r2SCAN+rVV10 run on C18H13BF2N2O3 [#2] finished: number of electrons in occupied 2p states per O atom = 4.4, occupied O 2p band center relative to the valence band maximum = -3.66 eV, number of electrons in occupied 2p states per N atom = 3.5, occupied N 2p band center relative to the valence band maximum = -5.57 eV, number of electrons in occupied 2p states per F atom = 5.5, occupied F 2p band center relative to the valence band maximum = -4.72 eV
r²SCAN run on La3Ag2Zn7 [R-3m] finished: number of electrons in occupied 3d states per Zn atom = 10, centroid of the occupied Zn 3d PDOS (EF = 0) = -7.31 eV
r²SCAN run on La2Au5Sn3 [C2/c] finished: number of electrons in occupied 5s states per Sn atom = 1.5, centroid of the occupied Sn 5s PDOS (EF = 0) = -7.75 eV, number of electrons in occupied 5p states per Sn atom = 3.0, centroid of the occupied Sn 5p PDOS (EF = 0) = -3.22 eV
r²SCAN run on Mg4PdZn2 [#166] finished: number of electrons in occupied 4d states per Pd atom = 9.7, centroid of the occupied Pd 4d PDOS (EF = 0) = -3.43 eV, number of electrons in occupied 3d states per Zn atom = 10, centroid of the occupied Zn 3d PDOS (EF = 0) = -7.73 eV
r2SCAN+U+rVV10 run on KLiFe2Br8 [#147] finished: number of electrons in occupied 3p states per K atom = 6.0, occupied K 3p band center relative to the valence band maximum = -12.40 eV, number of electrons in occupied 3d states per Fe atom = 5.9, occupied Fe 3d band center relative to the valence band maximum = -5.37 eV, number of electrons in occupied 4p states per Br atom = 5.5, occupied Br 4p band center relative to the valence band maximum = -1.40 eV
r2SCAN+rVV10 run on C13H8Br2ClNO [#2] finished: number of electrons in occupied 2p states per N atom = 3.5, occupied N 2p band center relative to the valence band maximum = -4.30 eV, number of electrons in occupied 4p states per Br atom = 5.0, occupied Br 4p band center relative to the valence band maximum = -2.55 eV, number of electrons in occupied 3p states per Cl atom = 5.1, occupied Cl 3p band center relative to the valence band maximum = -3.55 eV
r2SCAN+rVV10 run on Na3Tb2ScTe6 [#12] finished: number of electrons in occupied 5d states per Tb atom = 1.9, number of electrons in occupied 3d states per Sc atom = 1.6, occupied Sc 3d band center relative to the valence band maximum = -2.04 eV, number of electrons in occupied 5s states per Te atom = 1.7, occupied Te 5s band center relative to the valence band maximum = -10.41 eV, number of electrons in occupied 5p states per Te atom = 4.8
r²SCAN run on MoPd6Al [#123] finished: number of electrons in occupied 4d states per Mo atom = 5.0, centroid of the occupied Mo 4d PDOS (EF = 0) = -3.00 eV, number of electrons in occupied 4d states per Pd atom = 9.3, centroid of the occupied Pd 4d PDOS (EF = 0) = -3.36 eV, number of electrons in occupied 3p states per Al atom = 1.9, centroid of the occupied Al 3p PDOS (EF = 0) = -4.20 eV
r²SCAN run on HfTi3Sb2 [#107] finished: number of electrons in occupied 5p states per Sb atom = 3.7, centroid of the occupied Sb 5p PDOS (EF = 0) = -3.97 eV
r²SCAN run on Ni2RhPt5 [#55] finished: number of electrons in occupied 3d states per Ni atom = 8.7, centroid of the occupied Ni 3d PDOS (EF = 0) = -2.13 eV, number of electrons in occupied 4d states per Rh atom = 8.2, centroid of the occupied Rh 4d PDOS (EF = 0) = -2.82 eV, number of electrons in occupied 5d states per Pt atom = 8.9, centroid of the occupied Pt 5d PDOS (EF = 0) = -3.71 eV
r2SCAN+rVV10 run on C7H6ClN5Zn [Cc] finished: number of electrons in occupied 3d states per Zn atom = 9.9, occupied Zn 3d band center relative to the valence band maximum = -4.86 eV, number of electrons in occupied 2p states per C atom = 2.8, occupied C 2p band center relative to the valence band maximum = -4.83 eV, number of electrons in occupied 2p states per N atom = 3.4, occupied N 2p band center relative to the valence band maximum = -4.28 eV
r²SCAN run on Sc3Rh2Au [#123] finished: number of electrons in occupied 3d states per Sc atom = 1.8, centroid of the occupied Sc 3d PDOS (EF = 0) = -2.55 eV, number of electrons in occupied 4d states per Rh atom = 8.4, centroid of the occupied Rh 4d PDOS (EF = 0) = -2.88 eV, number of electrons in occupied 5d states per Au atom = 9.6, centroid of the occupied Au 5d PDOS (EF = 0) = -5.34 eV
r2SCAN+rVV10 run on C10H16N2O8 [#2] finished: number of electrons in occupied 2p states per N atom = 3.9, occupied N 2p band center relative to the valence band maximum = -6.57 eV
r²SCAN run on Rh4Ga3Ge [P4/mmm] finished: number of electrons in occupied 4d states per Rh atom = 8.4, centroid of the occupied Rh 4d PDOS (EF = 0) = -3.12 eV, number of electrons in occupied 4s states per Ga atom = 1.0, centroid of the occupied Ga 4s PDOS (EF = 0) = -8.01 eV, number of electrons in occupied 4p states per Ga atom = 2.0, centroid of the occupied Ga 4p PDOS (EF = 0) = -4.86 eV
r²SCAN run on Mg2VNi3Bi3 [Cc] finished: number of electrons in occupied 6p states per Bi atom = 4.1, occupied Bi 6p band center relative to the valence band maximum = -3.52 eV
r²SCAN run on MgPd8Sn2 [#71] finished: number of electrons in occupied 4d states per Pd atom = 9.4, centroid of the occupied Pd 4d PDOS (EF = 0) = -2.74 eV, number of electrons in occupied 5s states per Sn atom = 1.3, centroid of the occupied Sn 5s PDOS (EF = 0) = -8.08 eV, number of electrons in occupied 5p states per Sn atom = 2.5, centroid of the occupied Sn 5p PDOS (EF = 0) = -3.88 eV
r²SCAN run on ScZr2In [#139] finished: number of electrons in occupied 5p states per In atom = 2.6, centroid of the occupied In 5p PDOS (EF = 0) = -2.12 eV
r²SCAN run on Pd15Sn4Bi [#123] finished: number of electrons in occupied 4d states per Pd atom = 9.4, centroid of the occupied Pd 4d PDOS (EF = 0) = -3.00 eV, number of electrons in occupied 5s states per Sn atom = 1.4, centroid of the occupied Sn 5s PDOS (EF = 0) = -7.82 eV, number of electrons in occupied 5p states per Sn atom = 2.4, centroid of the occupied Sn 5p PDOS (EF = 0) = -4.50 eV
r²SCAN run on ZrTi2AuO [#123] finished: number of electrons in occupied 2p states per O atom = 4.9, centroid of the occupied O 2p PDOS (EF = 0) = -7.89 eV
r²SCAN run on DyNiSb2 [#129] finished: number of electrons in occupied 5p states per Sb atom = 3.5, centroid of the occupied Sb 5p PDOS (EF = 0) = -3.40 eV
r2SCAN+U run on LiCoInF6 [P42nm] finished: number of electrons in occupied 2p states per F atom = 5.7, occupied F 2p band center relative to the valence band maximum = -3.73 eV
r²SCAN run on Sr2Pd4CuSb3 [#115] finished: number of electrons in occupied 4d states per Pd atom = 9.4, centroid of the occupied Pd 4d PDOS (EF = 0) = -3.23 eV, number of electrons in occupied 3d states per Cu atom = 9.8, centroid of the occupied Cu 3d PDOS (EF = 0) = -2.20 eV, number of electrons in occupied 5s states per Sb atom = 1.6, centroid of the occupied Sb 5s PDOS (EF = 0) = -9.85 eV
r²SCAN run on ZrVB4 [#55] finished: number of electrons in occupied 4d states per Zr atom = 2.8, centroid of the occupied Zr 4d PDOS (EF = 0) = -3.93 eV, number of electrons in occupied 3d states per V atom = 3.9, centroid of the occupied V 3d PDOS (EF = 0) = -2.76 eV, number of electrons in occupied 2p states per B atom = 2.6, centroid of the occupied B 2p PDOS (EF = 0) = -5.19 eV
r²SCAN run on Y2Rh4GaSi3 [P-4m2] finished: number of electrons in occupied 4p states per Ga atom = 2.1, centroid of the occupied Ga 4p PDOS (EF = 0) = -3.64 eV, number of electrons in occupied 3p states per Si atom = 2.8, centroid of the occupied Si 3p PDOS (EF = 0) = -3.81 eV
r²SCAN run on Rh4CuZn3 [I4/mmm] finished: number of electrons in occupied 4d states per Rh atom = 8.6, centroid of the occupied Rh 4d PDOS (EF = 0) = -2.01 eV, number of electrons in occupied 3d states per Cu atom = 9.7, centroid of the occupied Cu 3d PDOS (EF = 0) = -2.59 eV, number of electrons in occupied 3d states per Zn atom = 10, centroid of the occupied Zn 3d PDOS (EF = 0) = -6.71 eV
r2SCAN+rVV10 run on Y5Si2Sb2 [Cmce] finished: number of electrons in occupied 5p states per Sb atom = 3.9, centroid of the occupied Sb 5p PDOS (EF = 0) = -2.91 eV
r2SCAN+rVV10 run on Cd2ICl3 [#12] finished: number of electrons in occupied 4d states per Cd atom = 10, occupied Cd 4d band center relative to the valence band maximum = -7.69 eV, number of electrons in occupied 5p states per I atom = 5.5, occupied I 5p band center relative to the valence band maximum = -1.55 eV, number of electrons in occupied 3p states per Cl atom = 5.7, occupied Cl 3p band center relative to the valence band maximum = -2.66 eV
r2SCAN+rVV10 run on MnFeSb6 [C2/m] finished: number of electrons in occupied 3d states per Mn atom = 5.6, centroid of the occupied Mn 3d PDOS (EF = 0) = -3.27 eV, number of electrons in occupied 3d states per Fe atom = 7.2, centroid of the occupied Fe 3d PDOS (EF = 0) = -1.43 eV, number of electrons in occupied 5s states per Sb atom = 1.7, centroid of the occupied Sb 5s PDOS (EF = 0) = -9.39 eV
r²SCAN run on Mg8NiZn2 [C2/m] finished: number of electrons in occupied 3d states per Ni atom = 9.2, centroid of the occupied Ni 3d PDOS (EF = 0) = -1.53 eV, number of electrons in occupied 3d states per Zn atom = 10, centroid of the occupied Zn 3d PDOS (EF = 0) = -7.54 eV
r²SCAN run on Y2Cu4InGa3 [#115] finished: number of electrons in occupied 5p states per In atom = 2.4, centroid of the occupied In 5p PDOS (EF = 0) = -3.24 eV, number of electrons in occupied 4s states per Ga atom = 1.2, centroid of the occupied Ga 4s PDOS (EF = 0) = -6.65 eV, number of electrons in occupied 4p states per Ga atom = 2.6, centroid of the occupied Ga 4p PDOS (EF = 0) = -2.69 eV
r2SCAN+rVV10 run on CsGdS2 [R-3m] finished: number of electrons in occupied 5p states per Cs atom = 6.0, occupied Cs 5p band center relative to the valence band maximum = -7.92 eV, number of electrons in occupied 5d states per Gd atom = 1.8, number of electrons in occupied 4f states per Gd atom = 7.1, occupied Gd 4f band center relative to the valence band maximum = -3.74 eV, number of electrons in occupied 3p states per S atom = 4.9
r²SCAN run on cesium hexafluoroplatinate(IV) (Cs2PtF6) [#164] finished: number of electrons in occupied 5p states per Cs atom = 6.0, occupied Cs 5p band center relative to the valence band maximum = -5.66 eV, number of electrons in occupied 5d states per Pt atom = 7.4, occupied Pt 5d band center relative to the valence band maximum = -3.03 eV, number of electrons in occupied 2p states per F atom = 5.6, occupied F 2p band center relative to the valence band maximum = -3.17 eV